At the r2SCAN+rVV10 level, neutral V_S in ZrS3 (space group #11) (Wyckoff 2e, x = 0.03, y = 0.25, z = 0.83, sulfur-rich growth conditions) shows an E_f (unrelaxed) of 1.37 eV and a variation of the total magnetic moment of 0.0 μB.